DFT results

Task: estimate the DFT-r2SCAN result for Na<sub>2</sub>Sn<sub>2</sub>O<sub>3</sub> (Pmn2<sub>1</sub>, #31).
Answer: m*<sub>DOS</sub>,e 1.21 m_e, lightest principal electron mass 0.35 m_e, heaviest principal electron mass 1.81 m_e, energy separation to the next conduction band at the CBM 0.08 eV, DOS effective mass m<sub>d</sub>* for holes 0.92 m_e and hole effective mass in the lightest direction 0.22 m_e

Q: What does DFT-r2SCAN give for ordered Hf<sub>0.5</sub>Ti<sub>0.5</sub>F<sub>4</sub> (Cmmm, #65)?
A: The high-frequency dielectric constant is 2.64.

Q: What does DFT-HSE06 give for Cs<sub>2</sub>NaI (R-3m, #166)?
A: The calculated E<sub>gap</sub> is 0.00 eV.

Task: estimate the Boltzmann equation in PET-MAD, on a structure that the potential relaxed and DFT didn't result for BeGa<sub>2</sub>O<sub>4</sub> (R-3, #148) (temperature: 300).
Answer: ratio of coherences' conductivity κ<sub>C</sub> to total lattice thermal conductivity at 300 K (Boltzmann equation, machine-learned force field) 4 %, fractional four-phonon scattering rate Γ<sub>4</sub>/Γ<sub>tot</sub> of heat-carrying phonons at 300 K from the Boltzmann transport equation (BTE) using an ML interatomic potential 6 % and phonon mean free path at 50% cumulative lattice thermal conductivity at 300 K (BTE, machine-learning potential) 100.6 nm